| crystal | space group | system | functional | remark | result |
|---|---|---|---|---|---|
| rhombohedral Mn3Ge2(10-11) surface | R-3m | 16.8 Å thick film | GGA-PBEsol | doubtful: the cells may be in different spin or electronic states, so their differences needn't come from the stated change | density of states within about 0.2 eV of the Fermi level 0.842 states/eV per atom; spin polarisation near the Fermi level 17.48 %; largest spin moment on one atom 2.154 μB |
| rhombohedral IrCu3(11-20) surface | R-3m | 5.2 Å thick film | LDA | doubtful | density of states within about 0.2 eV of the Fermi level 0.837 states/eV per atom |
| monoclinic MnNi3Ga(001) surface | C2/c | 8.2 Å thick film | HSE | - | density of states within about 0.2 eV of the Fermi level 0.321 states/eV per atom; spin polarisation near the Fermi level -12.79 %; largest spin moment on one atom 4.167 μB |
| tetragonal germanium monophosphide(110) surface | I4mm | 10.0 Å thick film | GGA-PBEsol | - | density of states within about 0.2 eV of the Fermi level 0.370 states/eV per atom |
| Mg3PtGa3Ge2 | P-62m | (10-10) surface, 11.7 Å film | BEEF-vdW | - | density of states within about 0.2 eV of the Fermi level 0.286 states/eV per atom |
| monoclinic PtCu5(001) surface | P2/m | 6.2 Å thick film | r²SCAN | - | density of states within about 0.2 eV of the Fermi level 0.381 states/eV per atom |
| tetragonal HfTiMnRh(110) surface | P4mm | 4.4 Å thick film | r2SCAN+rVV10 | doubtful | density of states within about 0.2 eV of the Fermi level 0.959 states/eV per atom; spin polarisation near the Fermi level -40.18 %; largest spin moment on one atom 3.230 μB |
| tetragonal MgTi(101) surface | P4/nmm | 13.7 Å thick film | r2SCAN+rVV10 | - | density of states within about 0.2 eV of the Fermi level 0.686 states/eV per atom |